Simulation summary

[r²SCAN molecular dynamics] clean Pt(111), one impact of a neutral 6.8 eV Xe atom, polar angle of incidence 30°, impact parameters of 1.11 Å and 1.77 Å with respect to two first-layer Pt atoms, surface temperature 0 K (remark: one trajectory, not a mean): kinetic energy of the remaining atoms at the end of the simulation (418 fs) = 1.94 eV, ΔE_pot(t_end = 418 fs) = 1.41 eV, E_diss (damping into the surrounding solid, end of the 418 fs run) = 1.54 eV